First-principles data

Formula	Case	Functional	Remark	Result
H/4H-SiC(0001) (one H on every first-layer Si)	reaction Si-H* + BuSH → Si-SBu* + H2 (BuSH = butanethiol), slab cell with a surface area of 0.98 nm²	ωB97M-V//r2SCAN+rVV10	r2SCAN+rVV10 missed its lab check on barriers; on the hexagonally stacked one of this polytype's two terraces	Ea from the adsorbed state 2.48 eV; ΔETS (vs. separated reactants) 2.02 eV
amorphous 4:2:3 indium-gallium-zinc oxide	In atom (with a share of the trapped electrons; neighbours O at 2.16, 2.18, 2.25 and 2.38 Å; nearest metal Zn at 2.70 Å; 5.1 Å from the defect) at interstitial H (charge -1; as a hydroxyl; nearest metals In at 2.4 Å, In at 2.5 Å, Ga at 2.9 Å, Ga at 2.9 Å and In at 3.1 Å)	LAK ΔSCF on r2SCAN geometries	not checked against measurements; a learned potential made the glass; it may ionize in a larger cell; metals trap two of the electrons, and in HSE06 such forms are almost never as stable as charge +1; includes a lasting rearrangement of the glass; without the cell's charged background, about 0.2 eV higher per unit of positive charge	EB(In 3d) − ⟨EB(In 3d, defect-free film)⟩ -0.88 eV